{"formula": "fluorite CaF2", "case": "calcium-site gallium", "xc": "r2SCAN", "remark": "this charge state isn't settled", "local magnetic moment on the Ga atom in charge state -4, within its PAW sphere [μB]": 0.22}